First-principles data

With r²SCAN+U, we obtain for sodium cuprate(III) (NaCuO2) [No. 227] a largest atom-resolved magnetic moment of 0.95 μ_B, a volume magnetization μ0M of 0.59 T and an energy of the lowest non-ferromagnetic order relative to the ferromagnetic state of 31 meV per magnetic atom.
Calculations on NbVTe5 [Cmcm] (no spin) with r²SCAN+rVV10 yield a V/N of 27 A^3/atom.
Calculations on Ra2Ag3Au6 [No. 167] (spin polarization neglected) with r²SCAN yield a V/N of 24 A^3/atom.
Calculations on CaMg3Cd2Bi4 [No. 10] with r²SCAN+rVV10 yield a ΔE vs. competing phases of 28 meV per atom and a DOS at the Fermi level of 0.08 per eV per atom.
Calculations on Sc2SnO4 [Pca21] with r²SCAN+rVV10 yield a V/N of 14 A^3/atom.
Calculations on Ca2MnTc3O9 [No. 62] with HSE yield a formation energy of -2.1 eV atom⁻¹.
With r²SCAN, we obtain for ordered NbAs0.5P0.5 [No. 31] a calculated VBM–CBM gap of 0.0 eV.
Calculations on the (3 3 1) surface of Au2AgPb [No. 225] with r²SCAN+rVV10 yield a surface energy of 0.8 J/m^2.
Calculations on the (3 3 1) surface of Nowotny–Juza lithium zinc phosphide with r²SCAN yield a surface energy of 0.7 J/m^2.
Calculations on LuRhO3 [No. 62] with G₀W₀@r²SCAN (with r²SCAN's spin-orbit coupling added) yield a smallest direct bandgap in single-shot GW (G₀W₀) with spin–orbit effects of 2.31 eV and a calculated energy of the minimum direct gap above Eg in G₀W₀ with SO coupling of 0.00 eV.
With r²SCAN, we obtain for the (0 1 0) surface of Cs3Au3Bi2 [No. 64] a surface energy of 0.1 J/m^2.
Calculations on Ca13La3O14 [No. 99] with r²SCAN (remark: the magnetic order is undecided) yield a largest atom-resolved magnetic moment of 0.20 μ_B, a volume magnetization μ0M of 0.00 T, a magnitude of the spin polarisation of the Fermi-level density of states of 19 % and an energy of the lowest non-ferromagnetic order relative to the ferromagnetic state of 0.0 meV per magnetic atom.
Calculations on HfTaW2 [R3m] with a learned potential, quasi-harmonic to first order, on a structure that the potential relaxed and DFT didn't yield a linear thermal expansion coefficient αc at 300 K calculated with a machine learning interatomic potential of 4.3 ×10⁻⁶ K⁻¹.
With r²SCAN, we obtain for Ru3Si [Pmma] a V/N of 13 A^3/atom.
Calculations on Hf2VMn3 [No. 194] with r²SCAN+rVV10 yield a magnetization M of 0.6 μB per atom.
With r²SCAN, we obtain for HfVZn2 [No. 156] a formation energy of -0.2 eV atom⁻¹.
With r²SCAN, we obtain for Fe7Al8 [No. 123] a formation energy of -0.2 eV atom⁻¹.
With HSE, we obtain for RbCaScS3 [No. 11] a calculated VBM–CBM gap of 2.8 eV.
Calculations on full-Heusler Fe2MnSi with r²SCAN yield a formation energy of -0.2 eV atom⁻¹.
Calculations on SrLa [Pbcm] with r²SCAN yield a density ρ of 3.92 g cm⁻³, a cohesive energy per atom of 2.87 eV atom⁻¹ and a DOS at the Fermi level of 0.79 per eV per atom.
With r²SCAN+U, we obtain for CaBiFeO4 [No. 29] a density ρ of 6.56 g cm⁻³ and a ΔE vs. competing phases of 47 meV per atom.
Calculations on the (331) surface of Mn2NbSi [Fm-3m] with r²SCAN+rVV10 yield a work function φ of 4.0 eV.
With r²SCANh, we obtain for La2GaP [Cmcm] a magnetization M of 0.0 μB per atom.
Calculations on CuW2O6 [No. 14] with r²SCAN yield a magnetization M of 0.0 μB per atom.